compound  space group  case  method  remark  result
GeH₂(GeH₃)-H + H₂O₂ + NH₃ in water, oxidation at the Ge-H bond (cluster model of germanium)  -  3 more explicit waters, c(etchant) = 1 mol/L, etchant preassembled, oxidation in one step  PBE0-D3(BJ)/SMD//B3LYP-D4  this method missed its lab check; the change with temperature is unreliable; B3LYP-D4 and ωB97M-V disagree, so the saddle may be misplaced; ωB97M-V's barriers for Ge and SiGe are far above those from measured etch rates  log10 of the Eyring rate constant per bond (s⁻¹) at 80 °C and 1 M preassociated etchant -8.0
gaseous CHF2CF2CHF2  -  name: 1,1,2,2,3,3-hexafluoropropane  binary-encounter-Bethe (BEB) theory on G0W0 levels//ωB97X-D3(BJ)  not checked against measurements  total electron-impact ionization cross section at 200 eV 11.1 Å²; total electron-impact ionization cross section at 500 eV 7.39 Å²; total electron-impact ionization cross section at 1000 eV 4.71 Å²
4H-SiC  -  complex of a C vacancy and a vanadium-on-Si substitution, 4H polytype, charge +2, spin 1/2, on the hexagonal site of C and the quasi-cubic site of Si, about Cs symmetry, nucleus: Si with 4 C at 1.88 to 1.90 Å, 3.23 Å from the atom with the most spin, mean of 2 alike  r²SCAN on HSE06 geometries  the isotropic part lacks core polarization  ²⁹Si isotropic hyperfine coupling constant -13.7 MHz; anisotropic ²⁹Si hyperfine constant b (A∥ = a + 2b) -0.90 MHz
amorphous SiO2 with 4.1 F per nm²  -  Mo atom (bonded to 4 N) of intact adsorbed Mo(NtBu)2(NMe2)2, coverage 0.69 per nm²  HSE06 ΔSCF on r²SCAN+rVV10 geometries  its lab check passed, but had no case like this; one small patch, and a learned potential made the glass; the surface is metastable, as it has a lower form; its calibration, in a metal, may not carry over; less sure for a transition metal in a compound  E_B(Mo 3d5/2) (adsorbate-free surface E_vac = 0, calibrated to one experimental line) 236.82 eV
Cd-doped wurtzite ZnS with Cd on 8.33% of cation sites  -  relaxed lattice parameters and positions (zero stress), one Zn₄₄Cd₄S₄₈ SQS, no configurational averaging  DFT-HSE06  not checked against measurements  longitudinal wave velocity along the c axis at constant electric displacement 5.77 km/s
Ta₄N₅  I4/m  Zn_N center, most stable of the symmetry-inequivalent sites  RPBE on r²SCAN geometries  not checked against measurements  solution energy of Zn relative to bulk Zn and N₂ 3.68 eV
gaseous SbCl2(SH)  -  name: dichloro(sulfanyl)antimony  binary-encounter-Bethe (BEB) theory on G0W0 levels//ωB97X-D3(BJ)  not checked against measurements  electron energy at which the ionization cross section peaks 62 eV
[CeF₃(OH)(H₂O)₃] in aqueous solution  -  pentagonal-bipyramidal geometry, singlet state  ωB97M-V/SMD//B3LYP-D4 with 12 explicit outer waters  -  total IAO charge on the outer water molecules 0.20 e
an extra Al atom in amorphous La2O3  -  charge +3, mean over cells  HSE06 on r²SCAN geometries  not checked against measurements; a learned potential made the glass; may be too low, as a lower state was found; the glass settles at the lowest site, which raises the barrier; a lower path may be missing; a saddle is unconfirmed  barrier for 10 Å migration out of its deepest site 4.49 eV
bare Ru(0001)  -  band of the Ru-F stretch of F bonded to Mo and Ru (mixed with the antisymmetric Mo-F stretch of F bonded to Mo and Ru; 3 modes per cell) at the reacting site after the step MoF6 → MoF5* + F*, 1.0 nm² cell  DFT-PBEsol  not checked against measurements; the product may have lower forms  surface-normal component of the infrared intensity per cell 8.2 km/mol
the reaction Rh(CH2CHCHCH2)(Cp)* → Rh(cyclo[CCHCHCHCH])(CH2CHCHCH2)* + H* on Rh(211) precovered with 1.7 (Cp) per nm²  -  1.78 nm² cell  RPBE//rev-vdW-DF2  the layer rearranges into a higher form than its reference, and a lower one may exist; the search may have missed a lower arrangement of the layer  transition-state level on the energy profile, with the gas-phase reactant as zero 1.08 eV; transition-state energy relative to that on the clean surface, both referenced to the gas phase 1.75 eV
hydroxylated m-HfO₂(001) (7.6 bridging OH nm⁻²)  -  reaction O-H* + SiH3(NiPr2) → O-SiH3* + HNiPr2 (first ligand exchange), simulation cell of area 1.06 nm²  r²SCAN+rVV10  not checked against measurements; other bonds change too  final-state energy with the by-product desorbed, referenced to the isolated reactants -0.85 eV; energy of the adsorbed products relative to the separated reactants, prior to desorption -1.63 eV; desorption energy E_des of the gaseous product 0.78 eV